First-principles data

formula, space group, method, result
monoclinic InBi2, #11, r²SCAN+rVV10, (ρλ)_max (worst transport axis) 38.9 ×10⁻¹⁶ Ω m²
tetragonal YPt2Al9, #141, DFT-r2SCAN, reflectivity for light of wavelength 450 nm 64 %; reflectivity for light of wavelength 550 nm 66 %; reflectivity for light of wavelength 633 nm 66 %; reflectivity for light of wavelength 650 nm 66 %